Computed values

Q: What does DFT-r2SCAN give for Li₂InBS₄ (No. 40)?
A: The hole mass (harmonic mean over directions) is 1.058 m_e and the energy relative to the I-4 order is 44.71 meV/atom.

Q: What does HSE06+BSE give for TiGeO₄ (No. 12) (C2/m order with 75% unlike pairs)?
A: The binding energy of the lowest direct exciton is 0.813 eV, the energy of the lowest bright exciton is 3.879 eV, the onset of strong absorption (10 per μm) is 3.865 eV, the reflectance at 589 nm is 14.28 % and the refractive index at 589 nm is 2.215.

Q: What does evGW0@r²SCAN give for In₂Al₄As₅P (No. 156)?
A: The calculated band gap is 1.73 eV.

Task: estimate the M11-L result for VCu (No. 123).
Answer: density of states within about 0.2 eV of the Fermi level 1.277 states/eV per atom and mean Fermi velocity 3.323 10⁵ m/s

Q: What does OFR2 give for A15 Cr₃Ru (No. 223)?
A: The volume is 11.9 Å³ per atom.

Q: What does MACE-MPA-0 (machine-learned potential) give for Rb₂Ag₂HfO₄ (No. 21) (remark: without LO-TO splitting)?
A: The highest zone-center phonon frequency is 640 cm⁻¹.

Task: estimate the DFT-r2SCAN result for LaMnTiPb2 (I-4m2) (remark: not the ground state; doubtful).
Answer: net magnetic moment 0.44 μB per atom

Task: estimate the DFT-HSE06 result for NaInSe₂ (No. 122) (on the lattice of NaInS2).
Answer: mean electron effective mass 0.23 electron masses

Q: What does DFT-r2SCAN give for δ-vanadium oxyphosphate (+1% uniaxial strain along [001])?
A: The hole mass (harmonic mean over directions) is 4.657 m_e, the energy relative to the unstrained cell is 0.721 meV/atom and the uniaxial stress, positive in tension is 1.826 GPa.

Q: What does DFT (LDA) give for PbOsF6 (R-3m) (remark: doubtful: it includes the strain energy of another functional's geometry)?
A: The formation energy is -2.06 eV per atom.

Task: estimate the rev-vdW-DF2 result for TaW₃S₇Te (No. 156).
Answer: volume 19.1 Å³ per atom

Q: What does DFT (LDA) give for LaAu₄Ag (No. 216)?
A: The density of states within about 0.2 eV of the Fermi level is 0.492 states/eV per atom.